## FeCo2Pt (C2/m)
GGA-PBEsol results
density: 12.51 g/cm³
mean distance to the nearest neighbour: 2.508 Å
lattice constant a: 5.015 Å
lattice constant b: 8.475 Å
lattice constant c: 2.554 Å
β of the conventional cell: 115.6 °

## PtLi4 (Im-3m)
r²SCAN results
density: 3.853 g/cm³
mean distance to the nearest neighbour: 2.498 Å
lattice constant a: 5.770 Å
mean distance from the Li site to its 2 nearest neighbours: 2.498 Å

## Hf3NbO8 (Pmm2)
GGA-PBEsol results
density: 9.688 g/cm³
mean distance to the nearest neighbour: 2.050 Å
lattice constant a: 3.562 Å
lattice constant b: 7.112 Å
lattice constant c: 5.117 Å
mean distance from the Nb site to its 4 nearest neighbours: 2.033 Å

## NiPtAgAl (P4mm)
GGA-PBE results
density: 11.16 g/cm³
lattice constant a: 2.971 Å
mean distance from the Ni site to its 12 nearest neighbours: 2.674 Å

## SnS2 (Fd-3m), +2% uniaxial strain along [110]
r²SCAN results
density: 4.227 g/cm³
mean distance to the nearest neighbour: 2.569 Å
shortest distance from S to its first shell of neighbours: 2.569 Å
longest distance from S to its first shell of neighbours: 2.595 Å
mean transverse strain: -0.440 %
experiment: unstrained SnS2 (P-3m1): density 4.5 g/cm³ (288 to 298 K)

## Ni2OS (P3m1)
GGA-PBEsol results
density: 5.503 g/cm³
mean distance to the nearest neighbour: 1.964 Å
lattice constant a: 3.271 Å
lattice constant c: 5.387 Å
mean distance from the Ni site to its 4 nearest neighbours: 2.027 Å

## CdMgO2 (P3m1)
GGA-PBE results
density: 4.816 g/cm³
mean distance to the nearest neighbour: 2.046 Å
lattice constant a: 3.438 Å
lattice constant c: 5.683 Å
mean distance from the O site to its 4 nearest neighbours: 2.120 Å

## Fe3Au (Pm-3m)
GGA-PBEsol results
density: 11.92 g/cm³
mean distance to the nearest neighbour: 2.618 Å
lattice constant a: 3.703 Å
mean distance from the Au site to its 12 nearest neighbours: 2.618 Å